Simulation summary

A sheet of ZnB2C8N8 [P-3m1] (1 layer) was studied in HSE06+D3, where its computed lowest direct band-gap energy E_dir equals 6.910 eV.
The (100) surface of Ta2W3Si10 [C2/m] (12.5 Å film) was studied in mTASK, where its near-Fermi-level density of states (DOS, window half-width ≈ 0.2 eV) equals 0.315 states/eV per atom.
Tl2ReCl2Br4 [C2/m] was studied in r²SCAN (remark: not the ground state), where its max. atomic spin moment m_s equals 2.037 μ_B.
a (001)-oriented CrMo4W4 surface [Fmmm] (13.2 Å slab) was studied in HSE12s, where its workfunction equals 4.75 eV.
Within PBEsol, a (110)-oriented Al2PSb surface [Pmc21] (10.6 Å slab) is found to have an IP of 5.26 eV.
Within PBEsol+DMFT, a (100) film of ZrCo2P2 (about 7 Å thick (on the ordered crystal's own axes)) is found to have a max. long-lived d moment (PM state) of 0.187 μ_B, a maximum instantaneous local moment of a d shell of 1.371 μ_B and a quasiparticle mass renormalization of 1.317.
A two-dimensional crystal of GaIn5Se5Te [Cm] (2-layer) was studied in SCAN (remark: doubtful), where its CBM depth below vacuum equals 4.39 eV.
Within LDA, the (11-20) surface of Cd4SnS4Se [R3m] (7.8 Å film) is found to have an IP of 5.05 eV.
a (010)-oriented Ba2O5Y2 surface [C2/m] (8.5 Å slab) was studied in r²SCAN+SOC, where its computed lowest direct band-gap energy E_dir equals 2.878 eV.
Within r²SCAN, a neutral vacant Se site (Va_Se) in a sheet of Se2Te (36 atoms per supercell) (remark: doubtful: the cells may differ in a second way, such as a distortion that only some of them made, so their differences needn't come from the stated change) is found to have an IP of 5.50 eV.
Within r²SCAN, Hg substituting for Ag (Hg_Ag) in Ag2F5Mn [C2/c] (1 out of 8) is found to have a M_tot per cell of 1 μ_B and a max. atomic spin moment m_s of 3.429 μ_B.
Within r²SCAN+rVV10, Sn substituting for Hf (Sn_Hf) in HfTe5 [Cmcm] (1 out of 6) (remark: doubtful) is found to have a substitution energy E_sub of 3.81 eV.
A neutral vacant Sr site (Va_Sr) in AtBaBiSr [R3m] (28 atoms per supercell) was studied in r²SCAN, where its M_tot per cell equals 2 μ_B and its max. atomic spin moment m_s equals 0.360 μ_B.
Pb substituting for In (Pb_In) in InMg6Sn [P4/mmm] (1 out of 8) was studied in SevenNet-0 (machine-learned potential), where its substitution energy E_sub equals 0.12 eV.
Within r²SCAN+SOC, Ge substituting for Si (Ge_Si) (next to 3 Ni and 6 Ti) in NiSiTi [P-62m] (1 out of 9) is found to have a near-Fermi-level density of states (DOS, window half-width ≈ 0.4 eV) of 0.601 states/eV per atom.
A neutral vacant Ge site (Va_Ge) in Ge2Mo3SiTi3 [P31m] (27 atoms per supercell) was studied in HISS, where its near-Fermi-level density of states (DOS, window half-width ≈ 0.4 eV) equals 0.421 states/eV per atom.
Pb4S2Se3Sn2Te [Amm2] was studied in HSE06, where its cell volume per atom equals 29.5 Å3/atom.
Within PBEsol, Ca2In3MgSr2 [R3m] is found to have a formation energy per atom of -0.39 eV per atom.
Within PBEsol, a (111) film of SrTl3 (about 8 Å thick) is found to have a lattice constant a of 6.893 Å, a mean nearest-neighbor separation of 3.369 Å and an out-of-plane distance between the outermost atoms of 5.779 Å.
Sb substituting for Pb (Sb_Pb) (site 2 of 3) in Pb4SeTe3 [Pmmm] (1 out of 16) was studied in HSE06 (remark: doubtful), where its substitution energy E_sub equals 1.48 eV.
Within LDA, HgTe5Zn4 [Imm2] is found to have a computed lowest direct band-gap energy E_dir of 0.568 eV.
A neutral Sn antisite on the Hf site (Sn_Hf) in HfMg2O6Sn [R3] (vs. pure elements, 40 atoms/cell) was studied in r²SCAN, where its E_f equals 5.60 eV.
Si substituting for vanadium (Si_V) (12-fold site) in Se4V5 [I4/m] (Si doping level: 6.67%) was studied in HSE06, where its near-Fermi-level density of states (DOS, window half-width ≈ 0.4 eV) equals 0.256 states/eV per atom.
Within rMS-RPBEl, Se substituting for Te (Se_Te) (site 3 of 3) in Te3Zr [P21/m] (1 out of 24) (remark: doubtful: it includes the strain energy of another functional's geometry) is found to have a substitution energy E_sub of -0.06 eV.
Within r²SCAN, Zn substituting for Si (Zn_Si) (site 1 of 2) in IrNb2PdSi2 [Pmc21] (1 out of 8) is found to have a substitution energy E_sub of 1.54 eV.
Within TM, a (101)-oriented AgCu3Pd2 surface [P4/mmm] (11.4 Å slab) is found to have a workfunction of 4.62 eV.
Re substituting for Ge (Re_Ge) in cubic Ge2In2O7 (1 out of 8) was studied in PBEsol (remark: doubtful: the moment doesn't fit the electron count, so bands are partly filled on this k-mesh), where its M_tot per cell equals 2.889 μ_B and its max. atomic spin moment m_s equals 1.407 μ_B.
Within PBEsol, the (100) surface of NaNiO2 [Pmmn] (4.2 Å film) (remark: doubtful) is found to have a workfunction of 4.15 eV.
Within MS1, a neutral vacant In site (Va_In) (site 5 of 6) in As4In6NP [Pm] (24 atoms per supercell) is found to have a computed electronic gap between occupied and empty levels of 0.000 eV.
Co6TaTi5 [Cmmm] was studied in PBEsol, where its near-Fermi-level density of states (DOS, window half-width ≈ 0.4 eV) equals 1.189 states/eV per atom, its spin polarization near the Fermi level equals 9.25 %, its G_Hill equals 49.06 GPa, its Hill-averaged Young's modulus equals 135.2 GPa, its max. atomic spin moment m_s equals 0.834 μ_B and its Voigt-Reuss-Hill Poisson ratio ν_VRH equals 0.378.
Within r²SCAN+D3(BJ), P substituting for Se (P_Se) (site 2 of 3) in MoSe3TeW [Pmm2] (1 out of 12) is found to have a lattice constant a of 3.367 Å, a lattice parameter b of 13.13 Å, a cell length c of 5.823 Å, an average bond length at the dopant site (3 nearest neighbors) of 2.408 Å and a change in average atomic volume of -1.509 %.
Within PBEsol, a (110)-oriented Mg4Sn3Zn surface [P4/mmm] (6.8 Å slab) is found to have a computed energy gap of 0.00 eV.